PBE gives Li2CuSb (F-43m) an E_form of -0.43 eV/atom.
r2SCAN+U gives NaMnF5 (C2/m) an E_form of -2.69 eV/atom.
PBE gives Nb2BN (Cmcm) an E_form of -0.95 eV/atom.
r²SCAN gives CsK4Br5 (Immm) an E_form of -1.98 eV/atom.
r²SCAN predicts that CaB2C2 (I4/mcm) has an E_form of -0.43 eV/atom.
r²SCAN predicts that RbSrTe4 (P4/nbm) has an E_form of -1.02 eV/atom.
PBE gives Ca3Pu2As3 (P63/mcm) an E_form of -0.95 eV/atom.
HSEsol gives TlAu3Se2 (P-3m1) an E_form of -0.13 eV/atom.
PBE predicts that PrOs2B2 (Fddd) has an E_form of -0.40 eV/atom.
PBE gives NiSc4BN4 (P4/nmm) an E_form of -1.57 eV/atom.
PBE0 predicts that Li2ZnHfO4 (I-4m2) has an E_form of -2.50 eV/atom.
r²SCAN predicts that MnSbTe (P213) has an E_form of -0.27 eV/atom.
r2SCANh gives sulvanite-type Cu3TaS4 (P-43m) an E_form of -0.77 eV/atom.
r2SCAN+rVV10 predicts that SrMn4As2Te2 (I4/mmm) has an E_form of -0.75 eV/atom.
As measured, NbSi2 (P6422) has a formation enthalpy of -138 kJ/mol (298 K). r²SCAN predicts that C40 NbSi2 has an E_form of -0.54 eV/atom.
PBE gives GdCrS3 (Cmcm) an E_form of -1.39 eV/atom.
r²SCAN gives CsFe2O4 (P-62c) an E_form of -1.62 eV/atom.
r²SCAN gives ScFeSb (Pnma) an E_form of -0.50 eV/atom.
r2SCAN+U gives VMoF5 (C2/c) an E_form of -2.75 eV/atom.
r2SCAN+rVV10 gives Hf2SnSe5 (Pmmn) an E_form of -1.20 eV/atom.
r2SCAN+rVV10 predicts that GeNb2Te4 (P21/c) has an E_form of -0.55 eV/atom.
r²SCAN predicts that NiCr2S4 (Fd-3m) has an E_form of -0.89 eV/atom.
PBE gives TiW4 (I4/mmm) an E_form of -0.06 eV/atom.
r²SCAN gives LiNi2SbO6 (R3) an E_form of -1.43 eV/atom.
r²SCAN predicts that Cr2F7 (Imma) has an E_form of -2.86 eV/atom.
r²SCAN predicts that CdUF6 (P-6) has an E_form of -3.43 eV/atom.
PBE predicts that MgThO3 (Pnma) has an E_form of -3.27 eV/atom.
r²SCAN predicts that K4Pt3O8 (R-3m) has an E_form of -0.99 eV/atom.
r²SCAN predicts that CrSnOsO6 (P42nm) has an E_form of -1.70 eV/atom.
r²SCAN gives Li10Ge5IrO18 (P2/c) an E_form of -1.94 eV/atom.
Experimentally, PbF4 (I4/mmm) has a formation enthalpy of -222.3 kcal/mol (single crystal, 298 K). PBE predicts that PbF4 (P-1) has an E_form of -1.81 eV/atom.
HSE06 gives MnCr2Se4 (Fd-3m) an E_form of -0.96 eV/atom.